Calculated properties

Calculations on a recoiling O atom in MgO in Fm-3m (bonded to 6 Mg, 184-atom cell at 0 K, kicked along [-0.24 -0.73 1], 37° from pointing at a bonded neighbour, on a line that passes 0.7 Å from the O atom 2.9 Å ahead) with r2SCAN molecular dynamics yield a greatest kinetic energy of any other atom (after a recoil of 11.9 eV) of 1.7 eV, a greatest kinetic energy of any other atom (after a recoil of 17.2 eV) of 2.5 eV, a greatest kinetic energy of any other atom (after a recoil of 20.6 eV) of 3.8 eV, a greatest kinetic energy of any other atom (after a recoil of 22.6 eV) of 2.7 eV and a greatest kinetic energy of any other atom (after a recoil of 24.8 eV) of 2.8 eV.